Q: What does r²SCAN give for a neutral Ti vacancy in TiMo5Pt2 (P-4m2) (32-atom cell)?
A: The average outward relaxation of the first-neighbor shell around the defect is -0.045 Å and the maximum atomic displacement in the host lattice is 0.111 Å.

Q: What does r²SCAN give for a neutral Te vacancy in Pb2SeTe (Pmm2) (32-atom cell)?
A: The average outward relaxation of the first-neighbor shell around the defect is -0.147 Å and the maximum atomic displacement in the host lattice is 0.453 Å.

Task: estimate the r²SCAN result for a neutral vacant niobium site (Va_Nb) (site 4 of 4) in Hf2Nb4CN5 (P3m1) (48-site supercell).
Answer: average outward relaxation of the first-neighbor shell around the defect 0.068 Å and maximum atomic displacement in the host lattice 0.104 Å

Task: estimate the r²SCAN result for neutral silver on the copper site (Ag_Cu) (site 2 of 3) in AgCu7 (Cmmm) (32-site supercell).
Answer: average outward relaxation of the first-neighbor shell around the defect 0.055 Å and maximum atomic displacement in the host lattice 0.069 Å

Q: What does r²SCAN give for neutral tungsten on the hafnium site (W_Hf) in HfWZn4 (F-43m) (24-site supercell)?
A: The average outward relaxation of the first-neighbor shell around the defect is -0.040 Å and the maximum atomic displacement in the host lattice is 0.119 Å.

Q: What does PBEsol give for neutral sulfur on the selenium site (S_Se) in ordered PbS0.75Se0.25 (Fmm2) (32-site supercell)?
A: The average outward relaxation of the first-neighbor shell around the defect is -0.051 Å and the maximum atomic displacement in the host lattice is 0.056 Å.

Task: estimate the r²SCAN result for neutral zinc on the phosphorus site (Zn_P) in SrCaZnPAs (Cmc2_1) (30-site supercell).
Answer: average outward relaxation of the first-neighbor shell around the defect 0.049 Å and maximum atomic displacement in the host lattice 0.151 Å

Q: What does r²SCAN give for a neutral vacant hafnium site (Va_Hf) in ordered Hf0.25Zr0.75Co (Pmmm) (32-site supercell)?
A: The average outward relaxation of the first-neighbor shell around the defect is 0.397 Å and the maximum atomic displacement in the host lattice is 0.562 Å.

Q: What does r²SCAN give for a neutral N vacancy in HgZnC4N4S4 (P1) (28-atom cell)?
A: The average outward relaxation of the first-neighbor shell around the defect is -0.783 Å and the maximum atomic displacement in the host lattice is 0.878 Å.

Task: estimate the r²SCAN result for neutral copper on the gold site (Cu_Au) (11-fold site) in Au7CuAl2 (I4/mmm) (30-site supercell).
Answer: average outward relaxation of the first-neighbor shell around the defect -0.065 Å and maximum atomic displacement in the host lattice 0.166 Å

Q: What does r²SCAN give for a neutral vacant aluminum site (Va_Al) (site 2 of 3) in In3Al3N5P (Cm) (36-site supercell)?
A: The average outward relaxation of the first-neighbor shell around the defect is 0.477 Å and the maximum atomic displacement in the host lattice is 0.604 Å.

Q: What does r²SCAN+D3(BJ) give for neutral bismuth on the tellurium site (Bi_Te) (site 6 of 7) in Bi5SbSe2Te7 (P1) (30-site supercell)?
A: The average outward relaxation of the first-neighbor shell around the defect is -0.011 Å and the maximum atomic displacement in the host lattice is 0.103 Å.

Task: estimate the r²SCAN result for a neutral vacant mercury site (Va_Hg) (site 1 of 2) in Hg2Zn5Te7 (R3m) (42-site supercell).
Answer: average outward relaxation of the first-neighbor shell around the defect -0.327 Å and maximum atomic displacement in the host lattice 0.377 Å

Q: What does r²SCAN give for a neutral Sr vacancy in SrZrGeO5 (C2/c) (32-atom cell)?
A: The average outward relaxation of the first-neighbor shell around the defect is 0.093 Å and the maximum atomic displacement in the host lattice is 0.402 Å.

Task: estimate the r²SCAN result for neutral selenium on the nickel site (Se_Ni) (4-fold site) in AgNi5Se8 (I-4m2) (28-site supercell).
Answer: average outward relaxation of the first-neighbor shell around the defect 0.248 Å and maximum atomic displacement in the host lattice 0.318 Å

Task: estimate the r²SCAN result for neutral vanadium on the hafnium site in HfV2Ga4 (I4/mmm) (28-site supercell).
Answer: average outward relaxation of the first-neighbor shell around the defect -0.087 Å and maximum atomic displacement in the host lattice 0.087 Å

Q: What does r²SCAN give for a neutral Pb-on-Se antisite in Pb7S2Se2Te3 (P-1) (28-atom cell)?
A: The average outward relaxation of the first-neighbor shell around the defect is 0.050 Å and the maximum atomic displacement in the host lattice is 0.259 Å.

Task: estimate the r²SCAN result for a neutral Ga-on-Al antisite (site 3 of 3) in Co6GaAl5 (Cmmm) (36-atom cell).
Answer: average outward relaxation of the first-neighbor shell around the defect 0.001 Å and maximum atomic displacement in the host lattice 0.011 Å

Task: estimate the r²SCAN result for a neutral vacant zinc site (Va_Zn) (site 2 of 2) in Rb2Zn3O4 (C2/c) (36-site supercell).
Answer: average outward relaxation of the first-neighbor shell around the defect 0.281 Å and maximum atomic displacement in the host lattice 0.371 Å

Task: estimate the r²SCAN result for a neutral vacant potassium site (Va_K) (14-fold site) in anti-K2NiF4-type K4OBr2 (35-site supercell).
Answer: average outward relaxation of the first-neighbor shell around the defect 0.136 Å and maximum atomic displacement in the host lattice 0.284 Å

Task: estimate the PBEsol result for neutral rhodium on the titanium site (Rh_Ti) in TiRhCo4 (F-43m) (24-site supercell) (remark: doubtful).
Answer: average outward relaxation of the first-neighbor shell around the defect -0.010 Å and maximum atomic displacement in the host lattice 0.011 Å

Q: What does r²SCAN give for neutral gallium on the iridium site (Ga_Ir) in Ti3Ir2CuGaAl2 (Amm2) (27-site supercell)?
A: The average outward relaxation of the first-neighbor shell around the defect is 0.025 Å and the maximum atomic displacement in the host lattice is 0.060 Å.

Q: What does HSE06 give for a neutral Pb-on-Li antisite (site 2 of 2) in Li2CaPbCl6 (R3) (30-atom cell)?
A: The average outward relaxation of the first-neighbor shell around the defect is 0.240 Å and the maximum atomic displacement in the host lattice is 0.717 Å.

Task: estimate the r²SCAN result for a neutral vacant zirconium site (Va_Zr) (14-fold site) in MgZr6N (P-1) (24-site supercell).
Answer: average outward relaxation of the first-neighbor shell around the defect 0.063 Å and maximum atomic displacement in the host lattice 0.751 Å

Task: estimate the r²SCAN result for a neutral vacant boron site (Va_B) (next to 1 As, 2 P and 1 Sb) in B4PAs2Sb (Cm) (48-site supercell).
Answer: average outward relaxation of the first-neighbor shell around the defect -0.041 Å and maximum atomic displacement in the host lattice 0.371 Å

Q: What does HSE06 give for a neutral Mn vacancy (site 2 of 3) in Mn3WO6 (R3) (40-atom cell)?
A: The average outward relaxation of the first-neighbor shell around the defect is 0.158 Å and the maximum atomic displacement in the host lattice is 0.449 Å.

Q: What does r²SCAN+rVV10 give for a neutral vacant tin site (Va_Sn) (3-fold site) in Sn2OF2 (C2/m) (30-site supercell)?
A: The average outward relaxation of the first-neighbor shell around the defect is 0.422 Å and the maximum atomic displacement in the host lattice is 1.267 Å.

Task: estimate the r²SCAN result for a neutral vacant germanium site (Va_Ge) (next to 3 Hf and 6 Mo) in HfMoGe (P31m) (27-site supercell).
Answer: average outward relaxation of the first-neighbor shell around the defect -0.194 Å and maximum atomic displacement in the host lattice 0.891 Å

Task: estimate the HSE06 result for a neutral vacant oxygen site (Va_O) (site 4 of 7) in Cd3Zn4O7 (Cm) (28-site supercell).
Answer: average outward relaxation of the first-neighbor shell around the defect -0.108 Å and maximum atomic displacement in the host lattice 0.296 Å

Q: What does r²SCAN give for neutral zinc on the germanium site (Zn_Ge) in Ba4Zn3Ge (Pmm2) (32-site supercell)?
A: The average outward relaxation of the first-neighbor shell around the defect is -0.011 Å and the maximum atomic displacement in the host lattice is 0.086 Å.

Task: estimate the r²SCAN result for neutral molybdenum on the niobium site (Mo_Nb) in TiNbMo2 (Fm-3m) (32-site supercell).
Answer: average outward relaxation of the first-neighbor shell around the defect -0.035 Å and maximum atomic displacement in the host lattice 0.035 Å

Q: What does r²SCAN give for a neutral vacant indium site (Va_In) (4-fold site) in In4SnO8 (C2/m) (26-site supercell)?
A: The average outward relaxation of the first-neighbor shell around the defect is 0.064 Å and the maximum atomic displacement in the host lattice is 0.270 Å.